Calculated properties

strained cells' levels (r2SCAN, without spin-orbit coupling) run on distrontium cerate (Sr2CeO4) (Pbam) finished: deformation potential Ξ of the conduction band = 0.4 eV
strained cells' levels (r2SCAN, without spin-orbit coupling) run on CdSiSb2 (I-42d) finished: deformation potential Ξ of the conduction band = 7.3 eV
strained cells' levels (r2SCAN, without spin-orbit coupling) run on MgCu2SiSe2S2 (C2) finished: deformation potential Ξ of the conduction band = 6.0 eV
strained cells' levels (r2SCAN, without spin-orbit coupling) run on CsCd4P3 (P4/mmm) finished: deformation potential Ξ of the conduction band = 5.8 eV